compound	system	functional	remark	result
alpha-GaN	Zn_Ga–As_N, lowest-energy structure taken separately for each charge	DFT (r2SCAN)	the spin is unsure; not checked against measurements	lowest principal value of the elastic dipole (positive if it expands the crystal) (charge +1, Fermi level at the valence band top) 13.9 eV; middle principal value of the elastic dipole (positive if it expands the crystal) (charge +1, Fermi level at the valence band top) 23.5 eV; highest principal value of the elastic dipole (positive if it expands the crystal) (charge +1, Fermi level at the valence band top) 24.0 eV
m-ZrO2	Ti_Zr–Si_Zr, lowest-energy structure taken separately for each charge	DD-r2SCAN	not checked against measurements	lowest principal value of the elastic dipole (positive if it expands the crystal) (charge 0) -14.5 eV; middle principal value of the elastic dipole (positive if it expands the crystal) (charge 0) -7.7 eV; highest principal value of the elastic dipole (positive if it expands the crystal) (charge 0) 3.7 eV